Simulation summary

At the r²SCAN+rVV10 level, rhombohedral Ba2SeS (No. 160) shows an occupation n_5p per Ba atom of 6.0, a band center ε_5p − E_VBM of occupied Ba states of -12.04 eV, an occupation n_4p per Se atom of 5.5, a band center ε_4p − E_VBM of occupied Se states of -0.71 eV, an occupation n_3p per S atom of 5.5 and a band center ε_3p − E_VBM of occupied S states of -1.23 eV.
At the r2SCAN meta-GGA level, tetragonal AuNi3Y2Si4 (No. 115) shows an occupation n_4d per Y atom of 2.3, a centre of gravity of the occupied Y 4d states with respect to the Fermi energy of -2.92 eV, an occupation n_3d per Ni atom of 8.9, a centre of gravity of the occupied Ni 3d states with respect to the Fermi energy of -2.41 eV, an occupation n_5d per Au atom of 9.5 and a centre of gravity of the occupied Au 5d states with respect to the Fermi energy of -6.05 eV.
According to r²SCAN+U, monoclinic CrScK2O4 (No. 10) has an occupation n_2p per O atom of 5.1 and a band center ε_2p − E_VBM of occupied O states of -2.65 eV.
At the r2SCAN meta-GGA level, tetragonal In4Ag3PtBa2 (No. 115) shows an occupation n_5s per In atom of 1.4, a centre of gravity of the occupied In 5s states with respect to the Fermi energy of -5.40 eV, an occupation n_5p per In atom of 2.4 and a centre of gravity of the occupied In 5p states with respect to the Fermi energy of -2.30 eV.
At the r²SCAN+rVV10 level, orthorhombic GaRb3Cl6 (No. 36) shows an occupation n_4p per Rb atom of 6.0, a band center ε_4p − E_VBM of occupied Rb states of -9.13 eV, an occupation n_4s per Ga atom of 0.8, a band center ε_4s − E_VBM of occupied Ga states of -8.97 eV, an occupation n_4p per Ga atom of 1.5 and an occupation n_3p per Cl atom of 5.6.
At the r2SCAN meta-GGA level, monoclinic Ag3MgBa6 (No. 11) shows an occupation n_5p per Ba atom of 6.0, a centre of gravity of the occupied Ba 5p states with respect to the Fermi energy of -14.63 eV, an occupation n_4d per Ag atom of 9.9 and a centre of gravity of the occupied Ag 4d states with respect to the Fermi energy of -4.95 eV.
At the r2SCAN meta-GGA level, rhombohedral GaCo2Sr (No. 166) shows an occupation n_3d per Co atom of 7.9, a centre of gravity of the occupied Co 3d states with respect to the Fermi energy of -2.33 eV, an occupation n_4s per Ga atom of 1.4, a centre of gravity of the occupied Ga 4s states with respect to the Fermi energy of -7.02 eV, an occupation n_4p per Ga atom of 3.0 and a centre of gravity of the occupied Ga 4p states with respect to the Fermi energy of -2.73 eV.
At the r2SCAN meta-GGA level, hexagonal Ni12Tm2P7 (No. 174) shows an occupation n_5d per Tm atom of 2.5, an occupation n_3d per Ni atom of 8.8, a centre of gravity of the occupied Ni 3d states with respect to the Fermi energy of -2.51 eV, an occupation n_3p per P atom of 3.8 and a centre of gravity of the occupied P 3p states with respect to the Fermi energy of -5.47 eV.
At the r2SCAN meta-GGA level, tetragonal PdMnY2C (No. 123) shows an occupation n_4d per Y atom of 2.0, a centre of gravity of the occupied Y 4d states with respect to the Fermi energy of -2.21 eV, an occupation n_3d per Mn atom of 5.5, a centre of gravity of the occupied Mn 3d states with respect to the Fermi energy of -2.70 eV, an occupation n_4d per Pd atom of 9.3 and a centre of gravity of the occupied Pd 4d states with respect to the Fermi energy of -2.90 eV.
At the r2SCAN meta-GGA level, YIn2Al (P4/mmm) shows an occupation n_4d per Y atom of 2.5, a centre of gravity of the occupied Y 4d states with respect to the Fermi energy of -2.33 eV, an occupation n_5s per In atom of 1.1, a centre of gravity of the occupied In 5s states with respect to the Fermi energy of -5.84 eV, an occupation n_5p per In atom of 2.0 and a centre of gravity of the occupied In 5p states with respect to the Fermi energy of -3.30 eV.
According to r2SCAN meta-GGA, orthorhombic CuLa2Si3 (No. 44) has an occupation n_5d per La atom of 2.3, a centre of gravity of the occupied La 5d states with respect to the Fermi energy of -2.37 eV, an occupation n_4f per La atom of 0.2, a centre of gravity of the occupied La 4f states with respect to the Fermi energy of -1.87 eV, an occupation n_3d per Cu atom of 9.7 and a centre of gravity of the occupied Cu 3d states with respect to the Fermi energy of -3.44 eV.
At the r2SCAN meta-GGA level, Y5Si3C (P63/mcm) shows an occupation n_4d per Y atom of 2.0, an occupation n_3p per Si atom of 3.2, a centre of gravity of the occupied Si 3p states with respect to the Fermi energy of -1.76 eV, an occupation n_2p per C atom of 3.3 and a centre of gravity of the occupied C 2p states with respect to the Fermi energy of -1.61 eV.
At the r2SCAN meta-GGA level, tetragonal AuPdRhNb (No. 119) shows an occupation n_4d per Nb atom of 4.1, a centre of gravity of the occupied Nb 4d states with respect to the Fermi energy of -2.97 eV, an occupation n_4d per Rh atom of 8.3, a centre of gravity of the occupied Rh 4d states with respect to the Fermi energy of -2.49 eV, an occupation n_4d per Pd atom of 9.2 and a centre of gravity of the occupied Pd 4d states with respect to the Fermi energy of -3.53 eV.
At the r²SCAN+rVV10 level, C17H11Cl2CuHgN5 (P-1) shows an occupation n_3d per Cu atom of 9.3, a band center ε_3d − E_VBM of occupied Cu states of -2.15 eV, an occupation n_5d per Hg atom of 9.8, a band center ε_5d − E_VBM of occupied Hg states of -6.24 eV, an occupation n_2p per C atom of 2.7 and a band center ε_2p − E_VBM of occupied C states of -5.04 eV.
At the r2SCAN meta-GGA level, tetragonal Rh4MnLa2Sb3 (No. 115) shows an occupation n_5d per La atom of 2.2, a centre of gravity of the occupied La 5d states with respect to the Fermi energy of -2.50 eV, an occupation n_4f per La atom of 0.2, a centre of gravity of the occupied La 4f states with respect to the Fermi energy of -1.89 eV, an occupation n_3d per Mn atom of 5.5 and a centre of gravity of the occupied Mn 3d states with respect to the Fermi energy of -3.21 eV.
According to r²SCAN+rVV10, monoclinic Rb2SiTe3 (No. 12) has an occupation n_4p per Rb atom of 6.0, a band center ε_4p − E_VBM of occupied Rb states of -10.97 eV, an occupation n_3p per Si atom of 2.5, an occupation n_5s per Te atom of 1.8, a band center ε_5s − E_VBM of occupied Te states of -10.16 eV and an occupation n_5p per Te atom of 4.7.
At the r²SCAN+U level, monoclinic WBaF6 (No. 12) shows an occupation n_5p per Ba atom of 6.0, a band center ε_5p − E_VBM of occupied Ba states of -12.25 eV, an occupation n_5d per W atom of 3.3, a band center ε_5d − E_VBM of occupied W states of -4.12 eV, an occupation n_2p per F atom of 5.6 and a band center ε_2p − E_VBM of occupied F states of -5.04 eV.
At the r2SCAN meta-GGA level, tetragonal Pt3Ca2GeSi4 (No. 115) shows an occupation n_3p per Si atom of 3.0 and a centre of gravity of the occupied Si 3p states with respect to the Fermi energy of -4.05 eV.
According to r2SCAN meta-GGA, monoclinic BiZrHf2 (No. 11) has an occupation n_5d per Hf atom of 3.1, a centre of gravity of the occupied Hf 5d states with respect to the Fermi energy of -1.79 eV, an occupation n_4d per Zr atom of 3.1, a centre of gravity of the occupied Zr 4d states with respect to the Fermi energy of -1.87 eV, an occupation n_6s per Bi atom of 1.6 and a centre of gravity of the occupied Bi 6s states with respect to the Fermi energy of -11.97 eV.
According to r2SCAN meta-GGA, tetragonal Ga2Pd7Y (No. 139) has an occupation n_4d per Y atom of 1.9, a centre of gravity of the occupied Y 4d states with respect to the Fermi energy of -2.84 eV, an occupation n_4d per Pd atom of 9.3, a centre of gravity of the occupied Pd 4d states with respect to the Fermi energy of -2.85 eV, an occupation n_4s per Ga atom of 1.2 and a centre of gravity of the occupied Ga 4s states with respect to the Fermi energy of -7.10 eV.
At the r2SCAN meta-GGA level, orthorhombic Ni3Sr2Ge5 (No. 72) shows an occupation n_3d per Ni atom of 8.9, a centre of gravity of the occupied Ni 3d states with respect to the Fermi energy of -1.98 eV, an occupation n_4s per Ge atom of 1.5, a centre of gravity of the occupied Ge 4s states with respect to the Fermi energy of -8.63 eV, an occupation n_4p per Ge atom of 3.1 and a centre of gravity of the occupied Ge 4p states with respect to the Fermi energy of -3.17 eV.
According to r2SCAN meta-GGA, monoclinic CaZnAsO4F (No. 15) has an occupation n_2p per O atom of 5.1, a band center ε_2p − E_VBM of occupied O states of -2.31 eV, an occupation n_2p per F atom of 5.8 and a band center ε_2p − E_VBM of occupied F states of -3.67 eV.
At the r2SCAN meta-GGA level, monoclinic VCeOSe2 (No. 12) shows an occupation n_5d per Ce atom of 1.4, a centre of gravity of the occupied Ce 5d states with respect to the Fermi energy of -4.13 eV, an occupation n_4f per Ce atom of 1.1, a centre of gravity of the occupied Ce 4f states with respect to the Fermi energy of -0.80 eV, an occupation n_3d per V atom of 3.5 and a centre of gravity of the occupied V 3d states with respect to the Fermi energy of -1.61 eV.
At the r2SCAN meta-GGA level, hexagonal AlFe3Nb2 (No. 194) shows an occupation n_4d per Nb atom of 4.3, a centre of gravity of the occupied Nb 4d states with respect to the Fermi energy of -2.25 eV, an occupation n_3d per Fe atom of 6.7, a centre of gravity of the occupied Fe 3d states with respect to the Fermi energy of -2.62 eV, an occupation n_3p per Al atom of 2.5 and a centre of gravity of the occupied Al 3p states with respect to the Fermi energy of -3.20 eV.